{"formula": "amorphous indium-gallium oxide (3:1 In:Ga)", "case": "O atom (bonded to 2 In and 1 Ga; 1.50 Å from the defect) at interstitial H (charge +1; as a hydroxyl; nearest metals Ga at 2.4 Å, In at 2.5 Å, Ga at 2.5 Å, In at 2.5 Å and In at 2.6 Å)", "xc": "r²SCAN", "remark": "not checked against measurements; a learned potential made the glass; the structure isn't a minimum in HSE06; without the cell's charged background, about 0.2 eV higher per unit of positive charge; with the core hole its sign may differ", "initial-state contribution to the O 1s binding energy shift from the average over O atoms in the defect-free film [eV]": 0.11, "initial-state contribution to the O 1s binding energy shift, referenced to the same atom with no defect present [eV]": 0.35}
{"formula": "bare W(110)", "case": "O atom (in CO; bonded to C, and to 2 W of the surface) of reacted W(CO)6 (split into C5O5W (on W) and CO (on W)), coverage 0.88 per nm²", "xc": "PBEsol ΔSCF on r²SCAN+rVV10 geometries", "remark": "its lab check passed, but had no case like this; other products may be lower", "EB(O 1s) (EF = 0, calibrated to one experimental line) [eV]": 532.04}
{"formula": "*CH3C(C)CH3 + *O → *CH3C(C)CH2 + *OH on Ru(0001)", "xc": "r²SCAN+rVV10//rev-vdW-DF2", "remark": "the same calculation in rev-vdW-DF2 missed its lab check", "Ea relative to separately adsorbed reactants [eV]": 1.45}
{"formula": "clean germanium (001) surface with a 2×1 reconstruction", "case": "reaction H2O(g) → OH* + H* (dissociative adsorption) at the two atoms of one dimer (bare Ge and bare Ge), 2.56 nm² supercell", "xc": "r²SCAN+rVV10", "O–Ge distance for the bond formed in the reaction, in the product [Å]": 1.80, "H–Ge distance for the bond formed in the reaction, in the product [Å]": 1.54}
{"formula": "c-Si", "case": "pair made of the vacancy and substitutional Sn, lowest formation energy configuration for each q", "xc": "DD-r²SCAN", "relaxation volume for q = +1, EF at the VBM [Å^3]": -9.7, "relaxation volume ΔV_rel of the +1 charge state, Fermi energy at the conduction band edge [Å^3]": -12.4, "(dE_f/dε_∥)_min over orientations, (001) biaxial strain, tension positive, q = +1, EF = E_VBM [meV/%]": 55, "maximum dE_f/dε over defect orientations for biaxial tensile strain in the (001) plane, q = +1, EF at the VBM [meV/%]": 86, "minimum ∂E_form/∂ε over orientations, uniaxial tension along [110] with lateral relaxation, charge state +1, Fermi level at Ev [meV/%]": -49, "maximum strain derivative of the defect formation energy over orientations, uniaxial tension along [110], charge state +1, Fermi level at the VBM [meV/%]": 101}
{"formula": "gas-phase reaction Hf(CH3)2Cp2 + SiF(OH)(OSiH3)2 → Hf(OSiF(OSiH3)2)(CH3)Cp2 + CH4", "case": "second reactant: a molecular model of a silanol beside a fluoride; surface modeled: silica", "xc": "r²SCAN-D4//ωB97X-D3(BJ)", "remark": "not checked against measurements", "enthalpy of the singlet transition state relative to the separated reactants at 298 K [kJ/mol]": -2.3}
{"formula": "electron-induced ion-pair dissociation of gaseous CHF2OCH3 into the CHF2⁻ anion and a rearranged OCH3⁺ cation", "case": "parent molecule: difluoromethyl methyl ether", "xc": "ωB97M-V//ωB97X-D3(BJ)", "remark": "not checked against measurements", "thermodynamic energy threshold E_thr at 0 K [eV]": 10.70}
{"formula": "Cl adatom on a bare Co(0001) slab", "case": "areal density of adsorbates: 1.19 nm⁻²", "xc": "rev-vdW-DF2", "remark": "the same calculation in r2SCAN+rVV10 missed its lab check", "energy of adsorption, negative when adsorption is favorable [eV]": -3.78, "binding energy relative to ½ Cl2 (negative = more stable than ½ Cl2) [eV]": -2.36}